DFT results

When Ca2AsH (space group P4/nmm) is calculated with hybrid DFT (HSE06), the formation energy is -1.04 eV/atom. We ran DFT (LDA) on a two-dimensional (2D) nanosheet of Nb2RhS6 (space group C2/m) (2-layer stack) (remark: doubtful) and found that its work function is 6.15 eV. We ran DFT (LDA) on MnCoPt2Ni2 (space group P2/m) and found that its density of states within about 0.2 eV of the Fermi level is 1.412 states/eV per atom, its spin polarisation near the Fermi level is 1.95 % and its largest spin moment on one atom is 3.135 μB. When the (100) facet of CaBiO2I (space group I4mm) (4.0 Å slab) is calculated with DFT (LDA), the ionization potential is 6.08 eV.